non-crystalline SiO2 carrying 4.1 Si-CH3 moieties per nm², etch step (*O)2Si(CH3)2 + HF(g) + HF(g) → (*O)2SiF(CH3) + CH4(g) + HF(g) (HF replacing CH3, with a second HF as the proton's relay), at the Si that starts bonded to O at 1.64, O at 1.65, C at 1.84 and C at 1.85 Å, whose 1.85 Å bond breaks, 1.45 nm² cell; r2SCAN+rVV10 (remark: one patch of a glass that a learned potential made; one site of one small amorphous model); highest occupied level of the slab relative to the vacuum level before reaction: -7.25 eV; LUMO level of the slab before the etch step (E_vac = 0): -1.11 eV; dipole change Δμ per cell along the outward surface normal (TS minus starting surface): -0.47 e Å
H-terminated Si(100)-(2×1) (one H per dimer atom), etch step (*O)2(*SiH)SiH + H(g) → (*O)(*SiH)SiH• + *OH (H• breaking the Si-O back bond, from the O side; O inserted in two of its back bonds), 1.18 nm² cell; r2SCAN+rVV10 (remark: its k-points omit Γ, so the gap may be too wide); highest occupied level of the slab relative to the vacuum level before reaction: -5.26 eV; LUMO level of the slab before the etch step (E_vac = 0): -3.48 eV; vacuum-aligned highest occupied level of the product slab, free of gaseous products: -5.15 eV; E_LUMO of the reacted slab (E_vac = 0, any gas product removed): -3.63 eV